When a sheet of CrSe2 is calculated with GGA-PBE, the density of states within about 0.4 eV of the Fermi energy is 0.662 states/eV per atom, the spin polarisation in the vicinity of the Fermi level is 81.28 % and the largest atomic spin magnetic moment is 2.369 Bohr magnetons.